crystal & space group & case & functional & result \\
\hline
Cu3AsSe2S2 & Cmm2 & 1 + 1 superlattice & GGA-PBEsol & density of states within about 0.4 eV of the Fermi level 0.444 states/eV per atom \\
PdPtFe$_2$SiGe & P4mm & (1+1) SL & GGA-PBEsol & density of states within about 0.4 eV of the Fermi level 0.699 states/eV per atom; spin polarisation near the Fermi level -67.40 %; largest spin moment on one atom 1.857 μB; magnetocrystalline anisotropy (positive for an easy axis) 0.240 meV/atom; magnetocrystalline anisotropy per volume (positive for an easy axis) 2.912 MJ/m³; orbital moment of the most magnetic element 0.047 μB \\
AlSnGaNi$_2$ & P2/c & (2+2) SL & r2SCAN+rVV10 & density of states within about 0.4 eV of the Fermi level 0.231 states/eV per atom \\
AgRhW$_2$ & P4/mmm & - & rVV10 & density of states within about 0.4 eV of the Fermi level 0.845 states/eV per atom \\
ZrPtCuIn & P42/mmc & - & AM05 & density of states within about 0.4 eV of the Fermi level 0.430 states/eV per atom \\
WCrB$_8$ & P2/m & (1+1) SL & DFT-LDA & density of states within about 0.4 eV of the Fermi level 0.133 states/eV per atom \\
Cr4Fe2AlGa & Pmmm & 1 + 1 superlattice & SOGGA & density of states within about 0.4 eV of the Fermi level 0.834 states/eV per atom \\
CdAg$_2$AuSc$_4$ & R-3m & - & optB88-vdW & density of states within about 0.4 eV of the Fermi level 0.993 states/eV per atom \\
Ta$_2$LuYN$_4$ & P-3m1 & (1+1) SL & TM & density of states within about 0.4 eV of the Fermi level 0.043 states/eV per atom \\
RhCoMoTa & Pmmm & - & HSE & density of states within about 0.4 eV of the Fermi level 0.601 states/eV per atom; shear modulus (Hill average) 107.4 GPa; Young's modulus (Hill average) 284.1 GPa; highest zone-centre vibration of the computed cell 256.6 cm⁻¹; Poisson's ratio (Hill average) 0.323; longitudinal speed of sound in a polycrystal 5.628 km/s \\
RuFeLa$_2$Ge$_2$ & P2$_1$/m & (2+2) SL & GGA-PBEsol & density of states within about 0.4 eV of the Fermi level 0.817 states/eV per atom; shear modulus (Hill average) 36.67 GPa; Young's modulus (Hill average) 94.92 GPa; Poisson's ratio (Hill average) 0.294; longitudinal speed of sound in a polycrystal 4.021 km/s; transverse speed of sound in a polycrystal 2.170 km/s \\
IrAl5 & P4/mmm & - & r²SCAN & density of states within about 0.4 eV of the Fermi level 0.311 states/eV per atom \\
Ag2B & P63/mmc & - & r²SCAN & density of states within about 0.4 eV of the Fermi level 0.336 states/eV per atom \\
InSn & P-6m2 & 1 + 1 superlattice & DFT-LDA & density of states within about 0.4 eV of the Fermi level 0.518 states/eV per atom \\
NiPdGe & P4/nmm & - & HSE & density of states within about 0.4 eV of the Fermi level 0.133 states/eV per atom \\
HfV3 & P4/nmm & - & GGA-PBEsol & density of states within about 0.4 eV of the Fermi level 1.512 states/eV per atom \\
SnAg$_2$P$_2$ & P-3m1 & - & OFR2 & density of states within about 0.4 eV of the Fermi level 0.395 states/eV per atom \\
Ta5VPdAu & Pmm2 & 1 + 1 superlattice & DFT-LDA & density of states within about 0.4 eV of the Fermi level 1.158 states/eV per atom; largest spin moment on one atom 0.000 μB \\
L21 Co$_2$TiSi & - & - & vdW-DF-cx & density of states within about 0.4 eV of the Fermi level 0.608 states/eV per atom; spin polarisation near the Fermi level -4.90 %; largest spin moment on one atom 0.936 μB \\
BiSnTe$_3$ & P2$_1$/m & - & rSCAN & density of states within about 0.4 eV of the Fermi level 0.426 states/eV per atom \\
Cu$_2$SiGeAs$_2$Te$_2$ & R3m & (1+1) SL & r²SCAN & density of states within about 0.4 eV of the Fermi level 0.270 states/eV per atom \\
AgAu$_4$La & F-43m & - & DFT-LDA & density of states within about 0.4 eV of the Fermi level 0.510 states/eV per atom \\
Ni2PdPtSi2 & P21/m & 2 + 2 superlattice & GGA-PBEsol & density of states within about 0.4 eV of the Fermi level 0.199 states/eV per atom \\
GaY$_3$N & Pm-3m & - & rSCAN & density of states within about 0.4 eV of the Fermi level 0.365 states/eV per atom \\